Computed values

Calculations on MnRu in contact with Al2O3 with DFT-r2SCAN (remark: a learned potential made the glass) yield a vacuum work function of the separated metal slab of 4.43 eV and a work per unit area to separate the interface without relaxation of 1.62 J/m2.

With r²SCAN+rVV10 with HSE06 band edges, we obtain for Mg2GeO4(110) [Fd-3m] on Bi2S3(100) [Pnma] a valence band offset E_v(Mg2GeO4) − E_v(Bi2S3) of -2.01 eV and a conduction band offset E_c(Mg2GeO4) − E_c(Bi2S3) of 1.61 eV.

Calculations on ZnFe2O4(110) [Fd-3m] with a ZrH2(112) [I4/mmm] overlayer with r²SCAN+rVV10 (remark: this method failed a lab check: work of separation) yield a work of separation of 2.63 J/m2.

Calculations on WSe2(0001) [P63/mmc] with a La2GeI2(0001) [R-3m] overlayer with r²SCAN+rVV10 yield a work of separation of 0.237 J/m2, a d_min (film–substrate) of 3.69 angstrom and an interfacial dipole energy of -0.0415 eV.

With r²SCAN+rVV10 with HSE06 band edges, we obtain for GaSb(110) [F-43m] on ScCl3(0001) [R-3] a valence band offset E_v(GaSb) − E_v(ScCl3) of 4.23 eV and a conduction band offset E_c(GaSb) − E_c(ScCl3) of -0.307 eV.

With r²SCAN+rVV10, we obtain for FeF2(110) [P42/mnm] with a PdCoO2(0001) [R-3m] overlayer (remark: this method failed a lab check: work of separation) a work of separation of 1.89 J/m2.

Calculations on Ge2As2Te5(0001) [P-3m1] with a TiSi2(010) [Cmcm] overlayer, lattice match 2 with r²SCAN+rVV10 yield a d_min (film–substrate) of 2.69 angstrom and an interfacial dipole energy of -0.0385 eV.

With r²SCAN+rVV10, we obtain for Si(100) [Fd-3m] with a GaAs(110) [F-43m] overlayer, lattice match 2 a d_min (film–substrate) of 2.32 angstrom.